Task: estimate the HSE06 result for PrB2O4Cl [P-1] (remark: 4f levels left out).
Answer: theoretical E<sub>g</sub> (direct) 6.60 eV

Q: What does r2SCAN give for CaLa2Mg2 [Cmcm]?
A: The Ca 3d projected DOS at the Fermi level (states/eV per Ca atom) is 0.67, the La 5d projected DOS at the Fermi level (states/eV per La atom) is 1.38 and the La 4f projected DOS at the Fermi level (states/eV per La atom) is 0.13.